First-principles data

Compound, Space group, Method, ε∞
ordered Na₀.₂Li₀.₈I, Cmc2₁, DFT-r2SCAN, 2.96